Computed values

At the LDA level, orthorhombic W₂Hf₂N₃ (Imm2) shows a density of states within about 0.2 eV of the Fermi energy of 0.496 states/eV per atom. According to SOGGA, tetragonal Cu₃PTe₄ (I4̄2m) has a density of states within about 0.2 eV of the Fermi energy of 0.197 states/eV per atom. According to optB86b-vdW, monoclinic Al₅Cu₂NiCo₂ (Cm) (on the lattice of Ru2NiCu2Al5) has a density of states within about 0.2 eV of the Fermi energy of 0.510 states/eV per atom. According to PBEsol, ZrTe (P-6m2) (-3% uniaxial strain along [1-100]) has a density of states within about 0.2 eV of the Fermi energy of 0.137 states/eV per atom, a strain energy of 6.758 meV atom⁻¹ and a uniaxial stress (+ tensile, − compressive) of -3.226 GPa. At the r2SCAN level, orthorhombic In₃Ni₅ (Cmmm) (+1.6% biaxial strain in the (010) plane) shows a density of states within about 0.2 eV of the Fermi energy of 0.567 states/eV per atom, a strain energy of 4.065 meV atom⁻¹ and a mean in-plane normal stress in the tension-positive convention of 2.843 GPa. According to r2SCAN, rhombohedral Pd₅Co (R32) (-3% biaxial strain in the (0001) plane) (remark: doubtful: the cells may be in different spin or electronic states, so their differences needn't come from the stated change) has a density of states within about 0.2 eV of the Fermi energy of 1.095 states/eV per atom, a spin polarization near the Fermi level of -65.05 % and a maximum atom-resolved spin moment of 2.320 μB. At the PBEsol level, tetragonal HfTi₂SrO₆ (P4/mmm) (at 4 GPa) shows a density of states within about 0.2 eV of the Fermi energy of 0.446 states/eV per atom. According to optB88-vdW, trigonal In₃CuAg₄ (P3m1) (-0.8% biaxial strain in the (11-20) plane) has a density of states within about 0.2 eV of the Fermi energy of 0.283 states/eV per atom. According to LDA, rhombohedral Sn₂CuZnO₆ (R3) has a density of states within about 0.2 eV of the Fermi energy of 0.442 states/eV per atom, a spin polarization near the Fermi level of -99.50 % and a maximum atom-resolved spin moment of 0.600 μB. At the LDA level, Mg2Ge3 (Pnnm) shows a density of states within about 0.2 eV of the Fermi energy of 0.336 states/eV per atom. According to AM05, TaCo2Al5 (I4/mmm) has a density of states within about 0.2 eV of the Fermi energy of 0.222 states/eV per atom. At the MVS level, trigonal Al₃Cu₂Co (P3̄m1) shows a density of states within about 0.2 eV of the Fermi energy of 0.279 states/eV per atom. At the r2SCAN level, tetragonal Ni₆CoSb (P4/mmm) (+0.5% biaxial strain in the (110) plane) shows a density of states within about 0.2 eV of the Fermi energy of 0.922 states/eV per atom, a spin polarization near the Fermi level of -64.87 %, a maximum atom-resolved spin moment of 2.088 μB, a strain energy of 0.537 meV atom⁻¹ and a mean in-plane normal stress in the tension-positive convention of 1.675 GPa. At the HSE06 level, tetragonal SnCo₂Ni₅ (I4/mmm) shows a density of states within about 0.2 eV of the Fermi energy of 0.371 states/eV per atom, a spin polarization near the Fermi level of -35.88 % and a maximum atom-resolved spin moment of 2.265 μB. According to rev-vdW-DF2, trigonal Sn₂TaSe₄Te₂ (P3m1) has a density of states within about 0.2 eV of the Fermi energy of 0.563 states/eV per atom. At the HSE06 level, ZrTa3Pt2Ge4 (Cm) (+0.5% uniaxial strain along [001]) shows a density of states within about 0.2 eV of the Fermi energy of 0.284 states/eV per atom, a strain energy of 0.196 meV atom⁻¹ and a uniaxial stress (+ tensile, − compressive) of 0.614 GPa. According to HSEsol, rhombohedral CuCo₃NbTa (R3m) (remark: doubtful: a missing or small moment may come from starting with too little spin, or none) has a density of states within about 0.2 eV of the Fermi energy of 0.429 states/eV per atom. At the HISS level, orthorhombic FeCeGe₂ (Cmcm) (on the lattice of CeFeSi2) (remark: doubtful: the k-mesh, or the interpolation on it, may be too coarse) shows a density of states within about 0.2 eV of the Fermi energy of 0.550 states/eV per atom. At the PBEsol level, tetragonal Ru₃CrLa₂P₄ (P4̄m2) shows a density of states within about 0.2 eV of the Fermi energy of 0.680 states/eV per atom, a spin polarization near the Fermi level of -9.93 %, a maximum atom-resolved spin moment of 2.316 μB, a magnetocrystalline anisotropy K per atom (K > 0 for an easy axis) of 0.153 meV atom⁻¹, a magnetocrystalline anisotropy constant K (K > 0 for an easy axis) of 1.487 MJ/m³ and an orbital magnetic moment μL of the most magnetic species of -0.005 μB. At the r2SCAN level, Ta2Au (Fmmm) shows a density of states within about 0.2 eV of the Fermi energy of 0.606 states/eV per atom and a mean Fermi speed of 5.418 10⁵ m/s. According to OFR2, tetragonal Zn₄SnSe₅ (I4/mmm) has a density of states within about 0.2 eV of the Fermi energy of 0.195 states/eV per atom. At the rev-vdW-DF2 level, rhombohedral SbGaSeTe₂ (R3m) (at 2 GPa) shows a density of states within about 0.2 eV of the Fermi energy of 0.217 states/eV per atom. At the LDA level, PuSn3 (Pm-3m) (remark: not the ground state) shows a density of states within about 0.2 eV of the Fermi energy of 1.849 states/eV per atom, a mean Fermi speed of 1.781 10⁵ m/s, a spin polarization near the Fermi level of 72.48 %, a G_VRH of 40.35 GPa, a Hill Young's modulus EH of 103.0 GPa and an elastic constant C11 of 117.3 GPa. At the r2SCAN level, Zr2IrNi3Si4 (P-4m2) (-0.5% biaxial strain in the (001) plane) shows a density of states within about 0.2 eV of the Fermi energy of 0.359 states/eV per atom. At the r2SCAN+rVV10 level, NiTlTe (C2/m) shows a density of states within about 0.2 eV of the Fermi energy of 0.303 states/eV per atom. At the PBEsol level, monoclinic IrRb₄S₄ (C2/m) (on the lattice of Cs4IrS4) shows a density of states within about 0.2 eV of the Fermi energy of 0.474 states/eV per atom, a spin polarization near the Fermi level of -88.92 %, a G_VRH of 5.88 GPa, a Hill Young's modulus EH of 14.95 GPa, a maximum atom-resolved spin moment of 1.239 μB and a νH of 0.270. At the HSE06 level, cubic perovskite TaSrO₃ shows a density of states within about 0.2 eV of the Fermi energy of 0.186 states/eV per atom. According to PBEsol, Ti2NbSb (Ama2) has a density of states within about 0.2 eV of the Fermi energy of 1.410 states/eV per atom. At the BLYP level, TiCu4 (I4/m) (+4.5% biaxial strain in the (001) plane) shows a density of states within about 0.2 eV of the Fermi energy of 0.472 states/eV per atom. According to r2SCAN, orthorhombic AgTeS₂ (Pmn2₁) (-1% biaxial strain in the (010) plane) (remark: doubtful: the average over energy may be far from the value at the Fermi level itself, and can even change the other way) has a density of states within about 0.2 eV of the Fermi energy of 0.183 states/eV per atom. According to vdW-DF-cx, MnP-type WP (Pnma) has a density of states within about 0.2 eV of the Fermi energy of 0.401 states/eV per atom. At the LDA level, orthorhombic LaCa₃Se₄ (Cmmm) (-2.25% uniaxial strain along [010]) shows a density of states within about 0.2 eV of the Fermi energy of 0.275 states/eV per atom.